Computed values

compound & system & method & remark & result \\
\hline
silicon-doped HfO$_2$ in the polar Pca2_1 phase, Si on 6.25% of cation sites & fully relaxed, one Hf$_{30}$Si$_2$O$_{64}$ special quasirandom structure (SQS), single-domain, x_1 along the long axis and x_3 along P, with P referenced to fluorite & GGA-PBEsol & not checked against measurements & elastic stiffness constant C$_{11}$ 297 GPa; elastic stiffness constant C$_{22}$ 374 GPa; elastic stiffness constant C$_{33}$ 372 GPa; elastic stiffness constant C$_{23}$ 133 GPa; elastic stiffness constant C$_{13}$ 87 GPa; elastic stiffness constant C$_{12}$ 122 GPa \\
polar orthorhombic (Pca21) Hf0.5Zr0.5O2 with La on 3.12% of the cation sites, Gd on 3.12% of the cation sites and compensating vacancies on 1.56% of the O sites & stress-free, one quasi-random Hf15Zr15LaGdO63 cell, single domain, axis 1 the long one and 3 along the polarization as counted from fluorite & r2SCAN+rVV10 & not checked against measurements & elastic stiffness constant C$_{11}$ 371 GPa; elastic stiffness constant C$_{22}$ 368 GPa; elastic stiffness constant C$_{33}$ 366 GPa; elastic stiffness constant C$_{23}$ 119 GPa; elastic stiffness constant C$_{13}$ 112 GPa; elastic stiffness constant C$_{12}$ 144 GPa \\
wurtzite GaN with In on 8.33% of the cation sites & (0001) film at -3% biaxial strain, one quasi-random Ga44In4N48 cell, single domain & r²SCAN & not checked against measurements & elastic stiffness constant C$_{11}$ 393 GPa; elastic stiffness constant C$_{12}$ 174 GPa; elastic stiffness constant C$_{13}$ 110 GPa; elastic stiffness constant C$_{33}$ 443 GPa; elastic stiffness constant C$_{44}$ 86 GPa \\
Hf$_{0.5}$Zr$_{0.5}$O$_2$:Sm (Pca2₁, 6.25% cation-site substitution, 1.56% of O sites vacant for charge balance) & fully relaxed, one Hf$_{15}$Zr$_{15}$Sm$_2$O$_{63}$ special quasirandom structure (SQS), single-domain, x_1 along the long axis and x_3 along P, with P referenced to fluorite & LDA & not checked against measurements & elastic stiffness constant C$_{11}$ 390 GPa; elastic stiffness constant C$_{22}$ 381 GPa; elastic stiffness constant C$_{33}$ 368 GPa; elastic stiffness constant C$_{23}$ 130 GPa; elastic stiffness constant C$_{13}$ 130 GPa; elastic stiffness constant C$_{12}$ 162 GPa \\
wurtzite GaN doped with 50% Sc on the cation sites, with the dopants aligned in continuous columns along the c axis & no external stress, supercell composition Ga$_{24}$Sc$_{24}$N$_{48}$, one polar domain & GGA-PBEsol & not checked against measurements & elastic stiffness constant C$_{11}$ 257 GPa; elastic stiffness constant C$_{12}$ 145 GPa; elastic stiffness constant C$_{13}$ 126 GPa; elastic stiffness constant C$_{33}$ 167 GPa; elastic stiffness constant C$_{44}$ 74 GPa \\
cerium-doped Hf$_{0.5}$Zr$_{0.5}$O$_2$ in the polar Pca2_1 phase, Ce on 6.25% of cation sites & (001) thin film under +3% epitaxial strain, equal biaxial, one Hf$_{15}$Zr$_{15}$Ce$_2$O$_{64}$ SQS supercell, single-domain, Cartesian 1 along the longest lattice vector of the polar cell, 3 along +P with fluorite as the zero of polarization & r2SCAN+rVV10 & not checked against measurements & elastic stiffness constant C$_{11}$ 138 GPa; elastic stiffness constant C$_{22}$ 338 GPa; elastic stiffness constant C$_{33}$ 327 GPa; elastic stiffness constant C$_{23}$ 98 GPa; elastic stiffness constant C$_{13}$ 37 GPa; elastic stiffness constant C$_{12}$ 22 GPa \\
silicon-doped wurtzite Al$_{0.75}$Sc$_{0.25}$N (6.25% of the cation sites) with 2.08% compensating cation vacancies & (0001) film, ε$_{xx}$ = ε$_{yy}$ = -3%, single SQS cell (Al$_{32}$Sc$_{12}$Si$_3$N$_{48}$), single ferroelectric domain & LDA & not checked against measurements & elastic stiffness constant C$_{11}$ 345 GPa; elastic stiffness constant C$_{12}$ 176 GPa; elastic stiffness constant C$_{13}$ 129 GPa; elastic stiffness constant C$_{33}$ 301 GPa; elastic stiffness constant C$_{44}$ 75 GPa \\
Pca2₁ ZrO$_2$ & (011)-oriented film, ε = +2% (biaxial), monodomain, x1 along the long cell axis, x3 along P referenced to fluorite & GGA-PBEsol & not checked against measurements & elastic stiffness constant C$_{11}$ 274 GPa; elastic stiffness constant C$_{22}$ 343 GPa; elastic stiffness constant C$_{33}$ 344 GPa; elastic stiffness constant C$_{23}$ 108 GPa; elastic stiffness constant C$_{13}$ 74 GPa; elastic stiffness constant C$_{12}$ 100 GPa \\